{"formula": "Sb(0001) on SiO2(0001) (quartz structure)", "xc": "r2SCAN+rVV10 with HSE06 band edges", "electron barrier height [eV]": 2.27}
{"formula": "tantalum carbide (100)/calcium sulfide (100) interface", "xc": "r2SCAN+rVV10", "minimum interfacial distance [Å]": 2.70, "interface dipole [eV]": 0.74}
{"formula": "film of TmNiSb(110) on aluminum phosphide (110)", "xc": "r2SCAN+rVV10 with HSE06 band edges", "remark": "4f levels left out", "valence band discontinuity ΔEv (positive if higher in the film) [eV]": 1.41, "conduction band discontinuity ΔEc (positive if higher in the film) [eV]": -0.47}
{"formula": "pentatungsten trisilicide/germanium(110)", "xc": "r2SCAN meta-GGA", "interfacial energy γ [J/m²]": 1.41}
{"formula": "niobium(110)–hafnium oxide (001) (baddeleyite type) interface", "xc": "r2SCAN+rVV10", "separation between the metal and substrate slabs [Å]": 1.47}
{"formula": "Pd(111) on TiSi2(111) (C54 structure)", "xc": "r2SCAN+rVV10", "separation between the metal and substrate slabs [Å]": 1.40}
{"formula": "zirconium digermanide/germanium(001)", "xc": "r2SCAN meta-GGA", "interfacial energy γ [J/m²]": 1.04}
{"formula": "trinickel silicide/InAlAs2(110)", "xc": "r2SCAN with HSE06 band edges", "remark": "this method failed its lab check", "electron barrier height [eV]": 0.48, "hole barrier height [eV]": 0.88}
{"formula": "PtSn4/6H-SiC(0001)", "xc": "r2SCAN with HSE06 band edges", "remark": "this method failed its lab check", "electron barrier height [eV]": 1.15, "hole barrier height [eV]": 1.76}
{"formula": "copper(001)–B-ended CuAl2-type dimolybdenum boride (001) interface", "xc": "r2SCAN+rVV10", "interfacial work of separation [J/m²]": 3.54, "work of adhesion (capped at twice the metal surface energy) [J/m²]": 3.54, "wetting angle θ [deg]": 41, "separation between the metal and substrate slabs [Å]": 1.28}
{"formula": "film of scandium(III) telluride (001) on zinc telluride (110)", "xc": "r2SCAN+rVV10 with HSE06 band edges", "valence band discontinuity ΔEv (positive if higher in the film) [eV]": 0.45, "conduction band discontinuity ΔEc (positive if higher in the film) [eV]": -1.26}
{"formula": "erbium arsenide (100)/ZrCoBi(100) interface", "xc": "r2SCAN+rVV10", "minimum interfacial distance [Å]": 2.46, "interface dipole [eV]": 0.37}
{"formula": "NbAu2/In2AsP(001)", "xc": "r2SCAN meta-GGA", "interfacial energy γ [J/m²]": 0.90}
{"formula": "PdSn/zinc oxide (000-1)", "xc": "r2SCAN meta-GGA", "interfacial energy γ [J/m²]": 1.44}
{"formula": "tantalum ditelluride/c-BN(110)", "xc": "r2SCAN with HSE06 band edges", "remark": "this method failed its lab check", "electron barrier height [eV]": 2.73, "hole barrier height [eV]": 3.05}
{"formula": "film of cubic copper(I) iodide (110) on silver indium selenide (110)", "xc": "r2SCAN+rVV10 with HSE06 band edges", "remark": "not checked against measurements", "valence band discontinuity ΔEv (positive if higher in the film) [eV]": 0.30, "conduction band discontinuity ΔEc (positive if higher in the film) [eV]": 1.97}